Computed values

Calculations on Mn3WO6 (R-3, no. 148) with Boltzmann equation in r²SCAN (remark: without scattering by spins) yield a κL anisotropy (max/min) at 300 K from the r²SCAN phonon BTE of 1.24, a lattice thermal conductivity along the least conductive direction at 300 K (BTE, r2SCAN) of 1.62 W/m·K and an average κL at 300 K (BTE, r2SCAN) of 1.88 W/m·K. Calculations on Zr4TlC3 (R-3m, no. 166) with DFT-r2SCAN yield a net magnetic moment μ of 0.00 Bohr magnetons per atom.